Relaxed structures from a DFT study of rock-salt MgO with 4 Ga for Mg and 2 Mg vacancies in 16 formula units; lowest arrangement found, stress-free

They can include metastable forms, forms that only their symmetry keeps from distorting, and reference structures, such as a clean host or a free molecule. Many lattices were held, and may come from another functional. Learned potentials proposed many of the starting structures, and made any amorphous part.

A crystal, started in the rock salt structure (Ga2Mg5O8), loosely relaxed in PBEsol with the lattice free:
{"group": "Cm", "cell": {"a": 11.829, "b": 8.408, "c": 8.396, "beta": 134.66}, "sites": [["Ga", "2a", 0.0021, 0.5, 0.5016], ["Ga", "2a", 0.0035, 0, 0.0024], ["Ga", "2a", 0.2507, 0, 0.9943], ["Ga", "2a", 0.255, 0.5, 0.0086], ["Mg", "2a", 0.2579, 0.5, 0.4968], ["Mg", "2a", 0.4996, 0, 0.994], ["Mg", "4b", 0.0114, 0.2395, 0.2632], ["Mg", "4b", 0.2473, 0.2365, 0.7359], ["Mg", "4b", 0.2562, 0.2517, 0.2588], ["Mg", "4b", 0.4967, 0.2495, 0.7403], ["O", "2a", 0.0102, 0, 0.7787], ["O", "2a", 0.0242, 0.5, 0.7659], ["O", "2a", 0.2389, 0.5, 0.2264], ["O", "2a", 0.2513, 0, 0.227], ["O", "2a", 0.2523, 0.5, 0.7529], ["O", "2a", 0.2662, 0, 0.7887], ["O", "2a", 0.4806, 0.5, 0.2057], ["O", "2a", 0.4989, 0, 0.2526], ["O", "4b", 0.002, 0.2731, 0.4996], ["O", "4b", 0.0029, 0.244, 0.9998], ["O", "4b", 0.2528, 0.2509, 0.0006], ["O", "4b", 0.2539, 0.2645, 0.4996]]}

A crystal, started in the rock salt structure (Ga2Mg5O8), loosely relaxed in PBEsol with the lattice free:
{"group": "Fmm2", "cell": {"a": 8.401, "b": 11.899, "c": 11.889}, "sites": [["Ga", "4a", 0, 0, 0.7425], ["Ga", "4a", 0, 0, 0.9997], ["Ga", "8c", 0, 0.2424, 0.5035], ["Mg", "8c", 0, 0.2481, 0.2523], ["Mg", "16e", 0.2382, 0.1204, 0.3748], ["Mg", "16e", 0.2493, 0.1223, 0.1261], ["O", "8b", 0.25, 0.25, 0.0014], ["O", "8b", 0.25, 0.25, 0.2503], ["O", "8c", 0, 0.1197, 0.8751], ["O", "8c", 0, 0.1315, 0.6317], ["O", "8c", 0, 0.1358, 0.1104], ["O", "8c", 0, 0.1442, 0.3826], ["O", "8d", 0.2274, 0, 0.0015], ["O", "8d", 0.2285, 0, 0.7488]]}

A crystal, started in the rock salt structure (Ga2Mg5O8), loosely relaxed in PBEsol with the lattice free:
{"group": "Fmm2", "cell": {"a": 8.372, "b": 11.893, "c": 11.927}, "sites": [["Ga", "8c", 0, 0.1266, 0.6189], ["Ga", "8c", 0, 0.1293, 0.8742], ["Mg", "8b", 0.25, 0.25, 0.2515], ["Mg", "8b", 0.25, 0.25, 0.4953], ["Mg", "8c", 0, 0.124, 0.1275], ["Mg", "8d", 0.2335, 0, 0.2541], ["Mg", "8d", 0.2402, 0, 0.4934], ["O", "4a", 0, 0, 0.2325], ["O", "4a", 0, 0, 0.5201], ["O", "4a", 0, 0, 0.7503], ["O", "4a", 0, 0, 0.9916], ["O", "8c", 0, 0.2365, 0.7397], ["O", "8c", 0, 0.2439, 0.0064], ["O", "16e", 0.2278, 0.1263, 0.8737], ["O", "16e", 0.2432, 0.1256, 0.6227]]}

A crystal, started in the rock salt structure (Ga2Mg5O8), loosely relaxed in PBEsol with the lattice free:
{"group": "Fmmm", "cell": {"a": 8.443, "b": 11.736, "c": 11.985}, "sites": [["Ga", "16m", 0, 0.1249, 0.2487], ["Mg", "8h", 0, 0.1298, 0.5], ["Mg", "16j", 0.25, 0.25, 0.1188], ["Mg", "16n", 0.2387, 0, 0.1165], ["O", "8i", 0, 0, 0.1471], ["O", "8i", 0, 0, 0.3701], ["O", "16k", 0.25, 0.1251, 0.25], ["O", "16m", 0, 0.2439, 0.3607], ["O", "16o", 0.2343, 0.1259, 0.5]]}

A crystal, started in the rock salt structure (Ga2Mg5O8), relaxed in PBEsol with the lattice free:
{"group": "C2/m", "cell": {"a": 11.894, "b": 8.375, "c": 8.399, "beta": 134.76}, "sites": [["Ga", "4i", 0.1231, 0, 0.9937], ["Ga", "4i", 0.1267, 0.5, 0.4935], ["Mg", "4i", 0.1287, 0.5, 0.0097], ["Mg", "8j", 0.1195, 0.2375, 0.7394], ["Mg", "8j", 0.1283, 0.252, 0.2561], ["O", "4i", 0.1101, 0.5, 0.2404], ["O", "4i", 0.1238, 0.5, 0.7411], ["O", "4i", 0.1239, 0, 0.2267], ["O", "4i", 0.1386, 0, 0.7879], ["O", "8j", 0.1248, 0.2453, 0.0007], ["O", "8j", 0.1262, 0.2717, 0.5003]]}

A crystal, started in the rock salt structure (Ga2Mg5O8), relaxed in r2SCAN+rVV10 with the lattice free:
{"group": "C2/m", "cell": {"a": 11.825, "b": 8.335, "c": 8.356, "beta": 134.83}, "sites": [["Ga", "4i", 0.123, 0, 0.9932], ["Ga", "4i", 0.1273, 0.5, 0.4938], ["Mg", "4i", 0.129, 0.5, 0.0105], ["Mg", "8j", 0.1192, 0.237, 0.7388], ["Mg", "8j", 0.1284, 0.2523, 0.2563], ["O", "4i", 0.1104, 0.5, 0.2405], ["O", "4i", 0.1239, 0.5, 0.7417], ["O", "4i", 0.124, 0, 0.2274], ["O", "4i", 0.1382, 0, 0.7865], ["O", "8j", 0.1248, 0.2453, 0.0007], ["O", "8j", 0.1262, 0.2713, 0.5002]]}

A crystal, started in the rock salt structure (Ga2Mg5O8), relaxed in LDA with the lattice free:
{"group": "C2/m", "cell": {"a": 11.759, "b": 8.289, "c": 8.308, "beta": 134.83}, "sites": [["Ga", "4i", 0.1227, 0, 0.9928], ["Ga", "4i", 0.1272, 0.5, 0.4937], ["Mg", "4i", 0.129, 0.5, 0.0104], ["Mg", "8j", 0.1194, 0.2374, 0.739], ["Mg", "8j", 0.1283, 0.2523, 0.2561], ["O", "4i", 0.1104, 0.5, 0.2404], ["O", "4i", 0.1239, 0.5, 0.7416], ["O", "4i", 0.124, 0, 0.227], ["O", "4i", 0.1381, 0, 0.7864], ["O", "8j", 0.1248, 0.2454, 0.0006], ["O", "8j", 0.1262, 0.2714, 0.5003]]}
